Calculated properties

When monoclinic AuAsSe (space group P2₁/c) is calculated with HSE, the calculated band gap energy E_g of the free-standing monolayer is 1.82 eV. We ran r²SCAN on the monoclinic CuMn(PO₄)₂(011) surface (space group P2₁/m) (O termination above Cu and O, from the bulk band edges) and found that its electron affinity (EA) is 7.75 eV. When the (112) surface of C4H14Br4N2Pb (space group P-1) (ending in 2 Br over H7Br, from the bulk band edges) is calculated with r²SCAN+rVV10, the electron affinity (EA) is 3.06 eV. We ran HSE on a Cu–Zn defect pair (Cuᵢ–Zn_Si) in Si (silicon) (remark: shallow levels aren't counted) and found that its highest stable charge state q_max is 1 e and its lowest stable q is -1 e. When the monoclinic La₃ONSe₂(010) surface (space group C2/m) (La₃ONSe₂ termination above La₃ONSe₂) is calculated with r²SCAN, the surface energy γ is 0.92 J/m^2. When a H interstitial defect (Hᵢ) in orthorhombic BaSbO(BO₃) (space group Pnma) (optimal growth conditions for forming the defect) is calculated with r²SCAN with HSE06 band edges, the formation energy E_f of the defect with charge +1 for a Fermi level at the top of the valence band is -1.83 eV, the formation energy E_f of the defect with charge 0 for a Fermi level at the top of the valence band is 2.02 eV and the formation energy E_f of the defect with charge -1 for a Fermi level at the top of the valence band is 4.58 eV. When the hexagonal ordered Sr₀.₅Ca₀.₅Au₂(101̄2) surface (space group P6/mmm) (Au termination above Au and SrCa) is calculated with r²SCAN, the surface energy γ is 0.65 J/m^2. When a (011̄2)-oriented surface of rhombohedral Nb₂O₃ (niobium sesquioxide) (space group R3̄) (NbO (out of NbO₂) termination above O (out of NbO₂) and NbO, from the bulk band edges) is calculated with HSE, the electron affinity (EA) is 2.89 eV.